Simulation summary

Te₄O₆Cl₃F [P1, No. 1] by r²SCAN+D3(BJ) (remark: doubtful: the cell and its end members may not have kept one structure) -> energy of mixing from Te2O3F2 and Te2O3Cl2 in the P-1 structure 15.27 meV/atom